First-principles data

Co4IrTa (F-43m, cubic), neutral Co-site vacancy, 24-atom host supercell / PBEsol+DMFT / maximum PM-phase persistent d-shell moment 0.722 Bohr magnetons / largest instantaneous d-electron local moment 1.590 Bohr magnetons
Cd2PbGeP4 (I-4) / r2SCAN / electron effective mass m* 0.04 m0